| Formula | System | Method | Remark | Result |
|---|---|---|---|---|
| Si-terminated tetragonal WSi₂(112) surface with one Si atom at 2.5 Å depth replaced by Cu | - | r²SCAN+rVV10 on rescaled rev-vdW-DF2 geometries | the same calculation in rev-vdW-DF2 missed its lab check on pure metals | substitution energy (Cu taken from solid Cu, Si returned to solid Si) 1.27 eV; segregation energy (from the like site 4.4 Å deep, negative if this site is favored) -0.34 eV |
| substitutional Sn at a top-layer Al site of the Al-terminated Al₃Ta(110) surface | - | RPBE on rescaled rev-vdW-DF2 geometries | the same calculation in rev-vdW-DF2 missed its lab check on pure metals | substitution energy (Sn taken from solid α-Sn, Al returned to solid Al) -0.01 eV; segregation energy (from the like site 5.3 Å deep, negative if this site is favored) -1.21 eV |
| O in place of one Ta atom 4.2 Å below the Si-terminated TaSi2(10-12) surface | O relaxes off the site | r²SCAN+rVV10 on rescaled rev-vdW-DF2 geometries | the same calculation in rev-vdW-DF2 missed its lab check on pure metals | substitution energy (O taken from gaseous H2O minus H2, Ta returned to solid Ta) 4.21 eV |
| substitutional Mo atom in the top layer of Ir(100) | - | RPBE on rescaled rev-vdW-DF2 geometries | the same calculation in rev-vdW-DF2 missed its lab check on pure metals; the real surface reconstructs, unlike this one | substitution energy (Mo taken from solid Mo, Ir returned to solid Ir) -0.45 eV; segregation energy (from the like site 3.8 Å deep, negative if this site is favored) 0.49 eV |
| zinc incorporated at one Al lattice site 2.8 Å beneath the RuAl(100) surface (Al-terminated) | - | r²SCAN+rVV10 on rescaled rev-vdW-DF2 geometries | the same calculation in rev-vdW-DF2 missed its lab check on pure metals | substitution energy (Zn taken from solid Zn, Al returned to solid Al) 1.63 eV; segregation energy (from the like site 5.8 Å deep, negative if this site is favored) -0.19 eV |
| Br in place of one Si atom 4.5 Å below the Si-terminated hexagonal MoSi2(10-11) surface | - | RPBE on rescaled rev-vdW-DF2 geometries | the same calculation in rev-vdW-DF2 missed its lab check on pure metals | substitution energy (Br taken from gaseous HBr minus ½ H2, Si returned to solid Si) 4.86 eV |
| Al in place of one N atom 2.4 Å below the N-terminated ε-TaN(10-11) surface | - | BEEF-vdW on rescaled rev-vdW-DF2 geometries | the same calculation in rev-vdW-DF2 missed its lab check on pure metals; metastable, as a structure with a displaced host atom lies lower | substitution energy (Al taken from solid Al, N returned to gaseous NH3 minus 3/2 H2) 6.41 eV; segregation energy (from the like site 4.8 Å deep, negative if this site is favored) -1.33 eV |
| substitutional Mo atom in the top layer of Rh(110) | - | rev-vdW-DF2 | this method missed its lab check on pure metals | substitution energy (Mo taken from solid Mo, Rh returned to solid Rh) -0.55 eV; segregation energy (from the like site 5.2 Å deep, negative if this site is favored) 0.47 eV |
| substitutional Zr on the W site in amorphous W₂N | average over sites | DFT (r2SCAN) | not checked against measurements; a learned potential made the glass | substitution energy (against bulk Zr and bulk W) -0.63 eV |
| P in place of one Cu atom 3.6 Å below the Cu(100) surface | - | rev-vdW-DF2 | this method missed its lab check on pure metals | substitution energy (P taken from gaseous PH3 minus 3/2 H2, Cu returned to solid Cu) -0.18 eV; segregation energy (from the like site 5.4 Å deep, negative if this site is favored) 0.04 eV |
| copper incorporated at one Si lattice site 1.4 Å beneath the NiSi₂(111) surface (Si-terminated) | - | rev-vdW-DF2 | this method missed its lab check on pure metals | substitution energy (Cu taken from solid Cu, Si returned to solid Si) 0.20 eV; segregation energy (from the like site 4.6 Å deep, negative if this site is favored) 0.45 eV |
| substitutional W at a top-layer Si site of the Si-terminated PtSi(011) surface | axis convention b < a < c, W relaxes away from the substitutional site | r²SCAN+rVV10 on rescaled rev-vdW-DF2 geometries | the same calculation in rev-vdW-DF2 missed its lab check on pure metals | substitution energy (W taken from solid W, Si returned to solid Si) 3.57 eV; segregation energy (from the like site 5.1 Å deep, negative if this site is favored) -0.26 eV |
| substitutional W on the Ta site in amorphous Ta₄₀W₃₅Si₂₅ | average over sites | RPBE on r²SCAN geometries | not checked against measurements; a learned potential made the glass; only 2 sites gave a value | substitution energy (against bulk W and bulk Ta) 0.52 eV |
| single Ge-for-Ni substitution 0.5 Å under the mixed Ni–Si termination of NiSi(111) | axes chosen so that b < a < c | BEEF-vdW on rescaled rev-vdW-DF2 geometries | the same calculation in rev-vdW-DF2 missed its lab check on pure metals; a host atom moved far off its site | substitution energy (Ge taken from solid Ge, Ni returned to ferromagnetic solid Ni) 0.80 eV; segregation energy (from the like site 4.0 Å deep, negative if this site is favored) -2.12 eV |
| N in place of one Ir atom 3.5 Å below the Si-terminated IrSi(011) surface | axes b < a < c, N relaxes off the site | RPBE on rescaled rev-vdW-DF2 geometries | the same calculation in rev-vdW-DF2 missed its lab check on pure metals; a whole plane shifted sideways, so it may depend on the slab's size | substitution energy (N taken from gaseous NH3 minus 3/2 H2, Ir returned to solid Ir) 2.93 eV |
| substitutional W on the Ti site in amorphous Ti₃₈B₂₅N₃₇ | average over sites | PBEsol on r²SCAN geometries | not checked against measurements; a learned potential made the glass | substitution energy (against bulk W and bulk Ti) 2.33 eV |